IrAl3 (R-3m), (11-20) surface plane, film 7.2 angstroms in thickness | r2SCAN | surface energy σ: 1.6 J m-2
HfZr2N3 (P-3m1), (10-10) surface plane, film 11.1 angstroms in thickness | PET-OMAD-S (machine-learned potential) | surface energy σ: 2.8 J m-2